Task: estimate the ωB97M-V//PBE0-D3(BJ) result for the gas-phase reaction Cu(NMe2) → CuH + MeN=CH2 (remark: not checked against measurements).
Answer: ΔrH(298 K) 56.4 kJ/mol, Gibbs free energy of reaction at 298 K and 1 bar 14 kJ/mol, Gibbs free energy of reaction at 500 K and 1 bar -15 kJ/mol and Gibbs free energy of reaction at 700 K and 1 bar -43 kJ/mol

Q: What does r2SCAN-D4//PBE0-D3(BJ) give for the gas-phase reaction Pd(acac)2 + HF → PdF(acac) + Hacac (acac: acetylacetonato) (remark: not checked against measurements)?
A: The ΔrH(298 K) is 157.2 kJ/mol.

Q: What does ωB97M-V//PBE0-D3(BJ) give for the gas-phase reaction SeH(NEtMe) → Se + HNEtMe (remark: not checked against measurements)?
A: The ΔrH(298 K) is 119.2 kJ/mol, the Gibbs free energy of reaction at 298 K and 1 bar is 80 kJ/mol, the Gibbs free energy of reaction at 500 K and 1 bar is 54 kJ/mol and the Gibbs free energy of reaction at 700 K and 1 bar is 28 kJ/mol.

Q: What does PW6B95-D3(BJ)//ωB97X-D3(BJ) give for the gas-phase ligand exchange Cu(acac)2 + AlCl3 → Cu(acac)Cl + Al(acac)Cl2 (acac: acetylacetonate) (remark: not checked against measurements)?
A: The reaction enthalpy ΔHr (298 K) is -121.9 kJ/mol.